First-principles data

- Ni at the [1-100](11-24) STGB in hcp Ru (tilt axis [1-100], boundary plane (11-24)), solute swapped for a Ru atom 1.8 Å from the plane of the boundary, one per 0.65 nm² of boundary area: r2SCAN (remark: this method missed its lab check) solute binding energy relative to a substitutional site in bulk Ru, negative if bound -0.09 eV